DFT results

compound; system; method; remark; result
amorphous SiO2 surface at a coverage of 4.1 OH per nm²; F atom (bonded to O of the surface) of reacted F2 (split into F (on Si) and FHO (with OH from the slab, with no bond to the surface)), coverage 0.69 per nm²; r2SCAN ΔSCF on r2SCAN+rVV10 geometries; "not checked against measurements; one small patch, and a learned potential made the glass; the surface is metastable, as it has a lower form; other products may be lower; less sure, as electrons probably drifted into a level that the hole pulls down"; "chemical shift ΔEb of the fluorine 1s binding energy relative to fluorine bonded to fluorine in F2 vapour -3.93 eV; screening contribution to the F 1s binding energy shift vs. F bonded to F in gaseous F2 -2.72 eV"
amorphous HfO2 surface at a coverage of 6.7 OH per nm²; "F atom (bonded to B; accepting an H bond from O; one of 2 alike) of intact adsorbed BF3, coverage 0.84 per nm²"; r2SCAN ΔSCF on r2SCAN+rVV10 geometries; "not checked against measurements; one small patch, and a learned potential made the glass; a bond of the surface opens"; "ΔBE(F 1s) vs. F bonded to B in BF3(g) -3.96 eV; F 1s binding-energy shift excluding final-state relaxation, relative to F bound to B in gaseous BF3 -2.24 eV; screening term in ΔEB(F 1s) relative to B-bound F in BF3(g) -1.72 eV"
amorphous Al2O3 surface at a coverage of 7.2 OH per nm²; F atom (bonded to Xe, and to Al of the surface) of intact adsorbed XeF2, coverage 0.90 per nm²; PBEsol ΔSCF on r2SCAN+rVV10 geometries; "not checked against measurements; one small patch, and a learned potential made the glass; the surface is metastable, as it has a lower form; at best metastable, as a reacted form is lower; less sure, as electrons probably drifted into a level that the hole pulls down"; ΔBE(F 1s) vs. F bonded to Xe in XeF2(g) -0.53 eV